At the r2SCAN level, the Y(Hf)–F(O) center in HfZrO4 (space group Pc) (an ordered alloy, in its lowest form at each charge) (remark: not checked against measurements) shows a P_min (q = 0), lowest principal value of the elastic dipole tensor Pij (P > 0 for expansion) of 6.5 eV, a middle principal value of the elastic dipole tensor Pij at q = 0 (positive = expands the crystal) of 8.8 eV and a P1 in the 0 charge state (elastic dipole principal values ordered P1 ≥ P2 ≥ P3, positive for dilatation of the crystal) of 12.6 eV.